First-principles data

formula; symmetry; theory; result
α-(UO2)2(C2O4)(OH)2·2H2O; -; r2SCAN+rVV10; "elastic constant (C44) 14.3 GPa; elastic constant (C55) 41.5 GPa; elastic constant (C66) 12.3 GPa; elastic constant (C14) 1.1 GPa; elastic constant (C15) -7.5 GPa; elastic constant (C16) -6.3 GPa"
Fe13O15; No. 2; r2SCAN+U; "elastic constant (C44) 62.7 GPa; elastic constant (C55) 71.4 GPa; elastic constant (C66) 66.3 GPa; elastic constant (C14) 3.1 GPa; elastic constant (C15) -8.9 GPa; elastic constant (C16) 4.6 GPa"
La12ScMg3; No. 123; r²SCAN; "elastic constant (C11) 47.8 GPa; elastic constant (C12) 17.5 GPa; elastic constant (C13) 17.7 GPa; elastic constant (C33) 47.5 GPa; elastic constant (C44) 23.6 GPa; elastic constant (C66) 24.8 GPa"
perovskite NdMnO3; -; r2SCAN+U; "elastic constant (C44) 87.5 GPa; elastic constant (C55) 79.9 GPa; elastic constant (C66) 92.5 GPa"
La4MgPd; No. 216; r²SCAN; "elastic constant (C11) 59.9 GPa; elastic constant (C12) 30.2 GPa; elastic constant (C44) 18.8 GPa"
Ca6IrAu; No. 163; r²SCAN; "elastic constant (C11) 37.5 GPa; elastic constant (C12) 17.0 GPa; elastic constant (C13) 16.6 GPa; elastic constant (C33) 42.8 GPa; elastic constant (C44) 12.4 GPa; elastic constant (C15) -1.3 GPa"
Ga2Te3; No. 44; r2SCAN+rVV10; "elastic constant (C44) 24.3 GPa; elastic constant (C55) 23.7 GPa; elastic constant (C66) 9.2 GPa"
KV4O8; C2/m; r2SCAN+U; elastic constant (C46) 0.1 GPa
ulexite (NaCaB5O6(OH)6·5H2O); -; r2SCAN+rVV10; "elastic constant (C45) 4.2 GPa; elastic constant (C46) 1.7 GPa; elastic constant (C56) -0.4 GPa"
YPt7; No. 225; r²SCAN; "elastic constant (C11) 279 GPa; elastic constant (C12) 194 GPa; elastic constant (C44) 74.8 GPa"
PtZnIn4; P4/mmm; r²SCAN; "elastic constant (C11) 114 GPa; elastic constant (C12) 55.7 GPa; elastic constant (C13) 53.3 GPa; elastic constant (C33) 98.4 GPa; elastic constant (C44) 35.3 GPa; elastic constant (C66) 26.6 GPa"
PbTeF6; P21/c; r²SCAN; "elastic constant (C44) 21.3 GPa; elastic constant (C55) 17.0 GPa; elastic constant (C66) 14.3 GPa; elastic constant (C15) 8.9 GPa; elastic constant (C25) 4.7 GPa; elastic constant (C35) 3.3 GPa"
ScHfPd6; P4/mmm; r²SCAN; "elastic constant (C11) 258 GPa; elastic constant (C12) 139 GPa; elastic constant (C13) 134 GPa; elastic constant (C33) 256 GPa; elastic constant (C44) 102 GPa; elastic constant (C66) 104 GPa"
Fe4RhIr; C2/m; r²SCAN; "elastic constant (C44) 123 GPa; elastic constant (C55) 108 GPa; elastic constant (C66) 130 GPa; elastic constant (C15) -34.5 GPa; elastic constant (C25) 2.7 GPa; elastic constant (C35) 28.6 GPa"
La2MgIr4Si3; P-4m2; r²SCAN; "elastic constant (C11) 204 GPa; elastic constant (C12) 163 GPa; elastic constant (C13) 119 GPa; elastic constant (C33) 218 GPa; elastic constant (C44) 66.2 GPa; elastic constant (C66) 58.2 GPa"
EuCuBi; No. 194; r2SCAN+rVV10; "elastic constant (C11) 119 GPa; elastic constant (C12) 42.8 GPa; elastic constant (C13) 30.3 GPa; elastic constant (C33) 54.9 GPa; elastic constant (C44) 35.4 GPa"
Mn3CoRu2As3; No. 38; r²SCAN; "elastic constant (C11) 219 GPa; elastic constant (C12) 114 GPa; elastic constant (C13) 122 GPa; elastic constant (C22) 272 GPa; elastic constant (C23) 94.9 GPa; elastic constant (C33) 220 GPa"
AgAsOS; No. 4; r²SCAN; "elastic constant (C44) 8.5 GPa; elastic constant (C55) 7.0 GPa; elastic constant (C66) 11.4 GPa; elastic constant (C15) -3.4 GPa; elastic constant (C25) 0.3 GPa; elastic constant (C35) 9.6 GPa"
RhTe6Cl3; No. 167; r2SCAN+rVV10; "elastic constant (C11) 41.6 GPa; elastic constant (C12) 12.9 GPa; elastic constant (C13) 14.0 GPa; elastic constant (C33) 60.8 GPa; elastic constant (C44) 4.8 GPa; elastic constant (C14) 5.9 GPa"
Au2AlTe3; Cc; r2SCAN+rVV10; elastic constant (C46) -4.5 GPa
Cu3GaV4O14; No. 1; r2SCAN+U; "elastic constant (C45) -7.9 GPa; elastic constant (C46) 0.6 GPa; elastic constant (C56) 1.8 GPa"
Ta2CTe2; No. 166; r2SCAN+rVV10; "elastic constant (C11) 222 GPa; elastic constant (C12) 44.6 GPa; elastic constant (C13) 17.8 GPa; elastic constant (C33) 56.1 GPa; elastic constant (C44) 5.7 GPa; elastic constant (C14) -2.4 GPa"
Ba2PdAg; No. 11; r²SCAN; "elastic constant (C11) 37.0 GPa; elastic constant (C12) 20.6 GPa; elastic constant (C13) 16.7 GPa; elastic constant (C22) 44.3 GPa; elastic constant (C23) 22.8 GPa; elastic constant (C33) 45.7 GPa"
AlAsO4; No. 82; r²SCAN; "elastic constant (C11) 59.2 GPa; elastic constant (C12) -14.0 GPa; elastic constant (C13) 17.8 GPa; elastic constant (C33) 52.9 GPa; elastic constant (C44) 16.6 GPa; elastic constant (C66) 19.3 GPa"